crystal & space group & system & method & remark & result \\
\hline
VOF2 & P1 & - & r2SCAN & - & lattice constant a 5.098 Å; lattice constant b 5.129 Å; lattice constant c 9.128 Å \\
C2Ge2Sc3Zr & #156 & - & r²SCAN+SOC & - & density of states within about 0.4 eV of the Fermi level 0.260 states/eV per atom \\
Sr2MgGa3Al4 & C222 & Li substituting for Ga (5-fold site), 1 in 9 & HSE06 & - & density of states within about 0.4 eV of the Fermi level 0.231 states/eV per atom \\
CuNb2Ti & #99 & neutral H at an interstitial site, 32-atom cell, from the pure elements & OFR2 & doubtful: it includes the strain energy of another functional's geometry & defect formation energy -0.5 eV \\
Y4HfZrAs5P & Cm & - & revTPSS & - & density of states within about 0.4 eV of the Fermi level 0.292 states/eV per atom \\
CdO4Rb2Zn2 & #12 & neutral H at an interstitial site, 36-atom cell, from the pure elements & HSE06 & doubtful: it includes the strain energy of another functional's geometry & defect formation energy 1.0 eV \\
CsRhSe2 & #164 & - & r²SCAN+D3(BJ)-ATM & - & theoretical smallest direct gap 1.355 eV \\
MoTe2 & #187 & 2D sheet, 1 layer & LAK & - & mean electron mass 0.53 m_e \\
Ba2Ga6IrRu & #225 & Au-for-Ru substitution, 1 in 4 & PBEsol & - & density of states within about 0.4 eV of the Fermi level 0.395 states/eV per atom \\
TiSn2TaS8 & - & sheet & rev-vdW-DF2 & - & density of states within about 0.4 eV of the Fermi level 0.244 states/eV per atom \\
HfS4Sn & #11 & - & SCAN & - & mean electron mass 0.85 m_e \\
Au3Pt & #25 & Ni-for-Au substitution (site 1 of 3), 1 in 24 & PET-OMat-S (machine-learned potential) & - & substitution energy 0.3 eV \\
W2CrSe4Te2 & P3m1 & neutral Se vacancy (site 3 of 4), 36-atom cell & rVV10 & doubtful & net spin moment of the cell 0.000 μB; largest spin moment on one atom 1.638 μB \\
CdHg4SeTe4 & #44 & (100) surface plane, 9.1 Å film & r2SCAN & - & mean distance to the nearest neighbour 2.734 Å; distance between the film's outermost nuclei 7.724 Å; shortest distance between two atoms 2.617 Å \\
CSY2 & #166 & neutral Y monovacancy, 28-atom cell, from the pure elements & r²SCAN+rVV10 & - & defect formation energy 7.7 eV \\
C2Ge2Si3 & #8 & neutral C-on-Ge antisite defect (site 1 of 4), 42-atom cell, from the pure elements & HSE06 & doubtful: it includes the strain energy of another functional's geometry & defect formation energy -1.3 eV \\